Calculated properties

compound	symmetry	functional	remark	net spin moment [μB per atom]
Sc8Sb2TeSeI8	P2/m	DFT (r2SCAN)	-	0.00
K3Na2LiAsP17	P1	DFT (r2SCAN)	-	0.00
BaNb3VO6	P4mm	DFT (r2SCAN)	the magnetic order is undecided	0.00
Zr5Al4	P63/mcm	DFT (r2SCAN)	-	0.00
ordered Cd0.25Zn0.75Te	I-42m	DFT (r2SCAN)	-	0.00
GaV2O4	I41/amd	DFT (r2SCAN)	-	0.00
CaNd2Te8Se2	P-4m2	r2SCAN+D3	4f moments left out	0.00
Al3Si2	Pmma	DFT-PBEsol	-	0.00
chalcopyrite CuBS2	-	hybrid DFT (HSE06)	-	0.00
Pb3MoO6	P-1	DFT (r2SCAN)	-	0.00
Cs7Cu7O12(O2)2	C2/m	r2SCAN+U	-	0.00
TaCu3Po4	P-42m	DFT (r2SCAN)	-	0.00